Calculated properties

CCSD(T)//ωB97X-D3(BJ) run on gas-phase dissociative electron attachment e⁻ + Mn(allyl)2 → Mn(allyl)⁻ + allyl (remark: not checked against measurements; some of this molecule's thresholds have a large triples correction; a ground state's spin is unsure) finished: thermochemical reaction threshold ΔE(0 K) = 1.48 eV
B2GP-PLYP-D3(BJ)//ωB97X-D3(BJ) run on the gas-phase dissociative ionization e⁻ + MnEt(CO)5 → Mn(CO)5 + C2H5⁺ + 2 e⁻ (remark: not checked against measurements) finished: thermochemical reaction threshold ΔE(0 K) = 9.62 eV
B2GP-PLYP-D3(BJ)//ωB97X-D3(BJ) run on gas-phase dissociative ionization e⁻ + Ti(NMe2)3(O2CH) → Ti(NMe2)3⁺ + O2CH + 2 e⁻ (remark: not checked against measurements) finished: thermochemical reaction threshold ΔE(0 K) = 10.72 eV
CCSD(T)//ωB97X-D3(BJ) run on gas-phase dissociative ionization e⁻ + Al(CH2Ph)Cl2 → Al(CH2Ph)Cl⁺ (rearranged) + Cl + 2 e⁻ (remark: not checked against measurements) finished: thermochemical reaction threshold ΔE(0 K) = 11.51 eV